Ga4PAs2Sb (R3m) by vdW-DF-cx -> volume 24.4 A^3/atom
Ti3Al5 (Pmmm) by WC -> N(E) within ~0.2 eV of E_F 0.590 states/eV per atom
Ba5Fe4CO13 (Pm) by PBE+U -> formation energy -2.42 eV atom⁻¹
Co2Pt3PdNi2 (Pmm2), biaxial ε_∥ = -3%, (100) plane by optB88-vdW -> net magnetization 0.81 μB/atom
RbLiTa2O6 (R32) by r²SCAN -> calculated direct gap E_g,dir 2.817 eV
Ge2SSe (Pmn2_1) by LDA (remark: doubtful: it includes the strain energy of another functional's geometry) -> formation energy -0.23 eV atom⁻¹
TaCr3VN5 (Cm), uniaxially strained by +3.6% along [010] by MACE-MPA-0 (machine-learned potential) -> E_strained − E_unstrained 11.15 meV per atom, σ (uniaxial, tension positive) 10.81 GPa
SnGe3Te4 (Pm), -2% biaxial strain in the (001) plane by rev-vdW-DF2 -> volume 28.0 A^3/atom
α-GeSe (Pnma) by rSCAN -> effective mass of electrons 0.23 m0
HfMoSi4 (Cmme), on the lattice of WMoSi4 by LAK -> calculated E_g 0.00 eV
Rb2PdTe2 (Immm), biaxial ε_∥ = +1.5%, (001) plane by LDA -> lattice parameter a 4.025 angstrom, lattice parameter b 7.951 angstrom, unit-cell parameter c 10.33 angstrom, D_calc 5.353 g/cm³, mean nearest-neighbour distance 3.001 angstrom, shortest bond length from Pd to its first coordination sphere 2.624 angstrom
HfTi2NbSi8 (Amm2) by PET-OMAD-S (machine-learned potential) -> formation energy -0.63 eV atom⁻¹